Rh2MgCa2 (space group P4/mbm, no. 127) by r2SCAN+rVV10 → density of states within about 0.2 eV of the Fermi level 0.339 states/eV per atom
WC-type niobium(III) nitride, substitutional Co on the Nb site (CoNb), 1 of 18 replaced by HSE06 → substitution energy 4.4 eV